{"formula": "orthorhombic PdPtGeSi (100)", "sg": "#31", "case": "3.6 Å thick", "xc": "r²SCAN+rVV10", "DOS within ~0.2 eV of E_F [states/eV per atom]": 0.594}
{"formula": "tetragonal CuAuTi2", "sg": "#99", "xc": "DFT-PBE", "DOS within ~0.2 eV of E_F [states/eV per atom]": 0.554, "average Fermi velocity [10⁵ m/s]": 3.917}
{"formula": "hcp Co (0001)", "case": "6.0 Å thick", "xc": "DFT (LDA)", "DOS within ~0.2 eV of E_F [states/eV per atom]": 1.276, "spin polarization ratio near the Fermi energy [%]": -73.46, "largest single-site spin moment (m_max) [μ_B]": 1.637}
{"formula": "β-Sn (100)", "case": "11.6 Å thick", "xc": "r²SCAN+SOC", "DOS within ~0.2 eV of E_F [states/eV per atom]": 0.495}
{"formula": "CoCr", "case": "(110)-oriented film, t_film ≈ 9 Å, surface ∥ parent {100}_cubic", "xc": "DFT (LDA)", "DOS within ~0.2 eV of E_F [states/eV per atom]": 1.324}
{"formula": "hexagonal SnMn3", "sg": "#194", "xc": "DFT-PBE", "remark": "doubtful", "DOS within ~0.2 eV of E_F [states/eV per atom]": 0.845, "spin polarization ratio near the Fermi energy [%]": 0.83}
{"formula": "1T-TiSe2", "sg": "#164", "case": "two-dimensional crystal, thickness of 3 layers", "xc": "optB88-vdW", "DOS within ~0.2 eV of E_F [states/eV per atom]": 0.266}
{"formula": "monoclinic SnTiSe4", "sg": "#10", "xc": "DFT (LDA)", "DOS within ~0.2 eV of E_F [states/eV per atom]": 0.307}